First-principles data

Task: estimate the LAK on r²SCAN geometries result for an In atom (bonded to 5 O; 2.75 Å from the defect) at interstitial H (charge +1; as a hydroxyl; nearest metals In at 2.7 Å, In at 2.8 Å, In at 3.1 Å, In at 3.2 Å and In at 3.2 Å) in In2O3 (amorphous) (remark: such values missed their lab check, which had only other elements; a learned potential made the glass; includes a lasting rearrangement of the glass).
Answer: quadrupole coupling constant C_Q of ¹¹⁵In -205 MHz

Task: estimate the RPBE + harmonic transition-state theory on rescaled rev-vdW-DF2 geometries and vibrations result for outward C diffusion at Ir(100) (1.7 C atoms/nm², from its most stable site up to 2.15 Å deep to that on the surface) (remark: the real surface reconstructs, unlike this one).
Answer: common logarithm of the first-order rate constant (s⁻¹) at 200 °C 12.1, common logarithm of the first-order rate constant (s⁻¹) at 300 °C 12.3 and common logarithm of the first-order rate constant (s⁻¹) at 400 °C 12.4

Q: What does LAK on r²SCAN geometries give for an O atom (bonded to 1 In, 1 Ga and 1 Zn at 1.83 to 2.11 Å) in a-InGaZnO (In:Ga:Zn = 2:2:1) (defect-free, quenched sample 8) (remark: such values missed their lab check; a learned potential made the glass)?
A: The ¹⁷O QCC (C_Q) is 3.05 MHz.

Q: What does rev-vdW-DF2//r²SCAN+rVV10 give for SiCl4 adsorbed on amorphous Si2N2O with 1.7 NH2, 3.4 OH and 3.4 NH per nm² (coverage 0.85 per nm², intact) (remark: not checked against measurements; one small patch, and a learned potential made the glass; the surface is metastable, as it has a lower form)?
A: The ΔE_ads (negative means binding) is -0.38 eV.

Q: What does r²SCAN give for interstitial O at the coincidence interface of C54 TiSi2(001) with Si-terminated 3C-SiC(111) (one solute atom per 0.59 nm², matched at 3:7 surface cells, rotated by 10.7°, SiC strained by 1.6% and 1%, with a the shortest axis and c the longest) (remark: not checked against measurements; an idealized interface, with no sites tried inside the SiC; includes a transfer of charge that parted faces wouldn't have)?
A: The ΔEFS of an interstitial solute, bulk TiSi2 site to SiC fracture surface (negative if bound) is -2.65 eV.

Q: What does r²SCAN give for Re at the coincidence interface of Mo(110) with Si-terminated 3C-SiC(111) (substituting for Mo 3.1 Å from the interface plane, one solute atom per 0.84 nm², matched at 6:5 surface cells, rotated by 19.5°, SiC strained by 2.3% and 0.2%) (remark: not checked against measurements; an idealized interface, with no sites tried inside the SiC)?
A: The dopant or impurity segregation energy, bulk Mo substitutional site as zero (negative if trapped) is -0.18 eV.

Q: What does transition-state theory on RPBE//r²SCAN+rVV10 give for the etch step (*O)SiF3 + NH3(g) → *OH + SiF3(NH2)(g) (NH3 breaking the last Si-O back bond; once the site has reacted with 1 HF) on α-quartz SiO2(0001) with 9.7 geminal silanols per nm² (1.44 nm² cell) (remark: r2SCAN+rVV10 missed its lab check on barriers; a higher saddle may lie on the way; the products lie above the transition state)?
A: The log10 of the rate of passage through the TS in s⁻¹ per free site from the gas-phase reactant at 1 Torr and 250 °C is -4.3, the log10 of the rate of passage through the TS in s⁻¹ per free site from the gas-phase reactant at 1 Torr and 600 °C is -1.6, the base-10 logarithm of the first-order rate constant in s⁻¹ for reaction of the adsorbed reactant at 25 °C is -6.2, the base-10 logarithm of the first-order rate constant in s⁻¹ for reaction of the adsorbed reactant at 250 °C is 1.6 and the base-10 logarithm of the first-order rate constant in s⁻¹ for reaction of the adsorbed reactant at 600 °C is 5.8.

Task: estimate the r²SCAN+rVV10 result for zinc blende AlN with Zn on 16.7% of the cation sites and Ta on 8.33% of the cation sites (stress-free, one quasi-random Al36Zn8Ta4N48 cell).
Answer: CN_eff(N) 3.8 and average first-shell bond length of N 1.911 angstrom

Task: estimate the scalar-relativistic r²SCAN result for the zinc–cesium neutral-atom pair in isolation (lowest electronic state found).
Answer: E_HOMO at R = 0.3 Å -2.32 eV, E_HOMO at R = 0.35 Å -2.35 eV, E_HOMO at R = 0.4 Å -1.74 eV, E_HOMO at R = 0.45 Å -3.69 eV, E_HOMO at R = 0.5 Å -3.95 eV and E_HOMO at R = 0.6 Å -2.79 eV

Task: estimate the r²SCAN result for a Ga atom (bonded to 4 O; 3.50 Å from the defect) at interstitial H (charge -1; as H on metal; nearest metals Zn at 1.6 Å, Zn at 1.8 Å, Ga at 2.6 Å, Zn at 2.7 Å and In at 3.2 Å) in amorphous InGaZnO4 (remark: not checked against measurements; a learned potential made the glass; usually not the lowest form at this charge; without the cell's charged background, about 0.2 eV higher per unit of positive charge; with the core hole its sign may differ).
Answer: initial-state Ga 1s core-level shift (CLS) from the mean Ga binding energy in the defect-free film 0.15 eV and initial-state Ga 1s core-level binding energy shift relative to the same atom in the defect-free structure -0.15 eV

Task: estimate the HSE06 on r²SCAN geometries result for an O atom (bonded to 2 In and 2 Zn; 2.84 Å from the defect) at an O vacancy (charge +2; the missing O was bonded to 3 In and 1 Zn; nearest metals Zn at 2.1 Å, In at 2.2 Å, In at 2.5 Å, In at 2.7 Å and Zn at 3.4 Å) in amorphous In-Zn oxide (In:Zn = 1:1) (remark: such values missed their lab check; a learned potential made the glass; the sign means little, as η is near 1).
Answer: ¹⁷O QCC (C_Q) 1.71 MHz

Task: estimate the ωB97M-V//r²SCAN+rVV10 result for SiMe3(NMe2) adsorbed on bare β-Ga2O3(010) (coverage 0.73 per nm², intact) (remark: not checked against measurements; the surface is metastable, as it has a lower form).
Answer: ΔE_ads (negative means binding) -2.11 eV

Task: estimate the RPBE//rev-vdW-DF2 result for the reaction AlH3(N(CH3)3)* → AlH2(N(CH3)3)* + H* on Ru(0001) precovered with 13.8 Al per nm² (1.02 nm² cell) (remark: an adsorbed state may be short-lived; the surface itself rearranges; no saddle, as the path falls straight to the products; further bonds break past the saddle).
Answer: maximum energy along the proposed reaction path, relative to the adsorbed reactant 0.09 eV

Q: What does rev-vdW-DF2//r²SCAN+rVV10 give for HF-dosed-and-adsorbed Si(100)(2×1)-H (one H atop each dimer atom, 5.1 HF taken up per nm²) (1.18 nm² cell) (remark: a rebuilt layer, which a real surface needn't reach; r2SCAN+rVV10 missed its lab check on level shifts)?
A: The modification-induced vacuum level shift, measured against the potential deep inside the slab is 0.45 eV.

Task: estimate the r²SCAN+rVV10 result for wurtzite AlN with 8.33% Mg and 8.33% Si on the cation sublattice ((0001) film at +2% biaxial strain, one quasi-random Al40Mg4Si4N48 cell).
Answer: CN_eff(N) 3.8 and average first-shell bond length of N 1.898 angstrom

Task: estimate the rev-vdW-DF2 result for substitutional defect Cr_Se in an unsupported 2H-WSe2 sheet one monolayer thick (remark: not checked against measurements).
Answer: formation energy when neutral (from bcc Cr and solid Se) 4.27 eV